compound; functional; remark; shortest adsorbate-to-substrate Ta–N bond distance [Å]; nearest-neighbour distance from adsorbate Ta to surface Ta [Å]; shortest adsorbate-to-substrate Cl–Ta bond distance [Å]; shortest adsorbate-to-substrate N–Ta bond distance [Å]; largest Ta-Cl bond length inside the adsorbate [Å]; Ta–N bond length in the adsorbate [Å]
adsorbed Ta(NH)Cl4 species on the N-terminated (10-11) facet of ε-phase TaN; rev-vdW-DF2; "a bond is so stretched that an adsorbate may be little more than its pieces; some starts fell apart, so it may be short-lived"; 2.01; 2.83; 2.39; 2.19; 2.66; 1.99